First-principles data

Within r²SCAN+rVV10, BaCuScTe2Se in Cmcm is found to have a root-mean-square displacement of scandium atoms along a at 298 K of 0.096 angstrom, a Sc rms displacement from equilibrium along b, ⟨u_b²⟩^(1/2), at 298 K of 0.099 angstrom, a Sc c-axis RMS displacement at 298 K of 0.110 angstrom, a root-mean-square displacement of tellurium atoms along a at 298 K of 0.095 angstrom, a Te rms displacement from equilibrium along b, ⟨u_b²⟩^(1/2), at 298 K of 0.094 angstrom and a Te c-axis RMS displacement at 298 K of 0.093 angstrom.
Within HSE06+SOC, stannite Ag₂CdS₄Sn is found to have an intrinsic σ/τ along the a axis at 900 K of 0.0019 ×10¹⁸ per Ω m s and a conductivity-to-relaxation-time ratio (undoped, c direction, 900 K) of 0.0018 ×10¹⁸ per Ω m s.